formula, space group, case, theory, result
Rh2LaP2, I4/mmm, "neutral P_Rh center (4-fold site), 30-atom host supercell, chemical potentials taken from the elemental phases", DFT-r2SCAN, defect formation energy 1.70 eV
Ta2NbIn2Se6, R32, "(10-11) surface, 5.1 Å film", DFT-r2SCAN, E_vac − E_F 4.49 eV
IrFe3Sc2, R-3m, "neutral v_Sc center, supercell size: 24 atoms", PBEsol+DMFT, largest lasting magnetic moment of any d shell in the paramagnetic regime 1.609 Bohr magnetons; instantaneous d-shell moment (maximum over sites) 2.295 Bohr magnetons
In5N3P2, R3m, "neutral v_N center (site 1 of 3), supercell size: 30 atoms", DFT (LDA), density of states within about 0.4 eV of the Fermi energy 0.162 states/eV per atom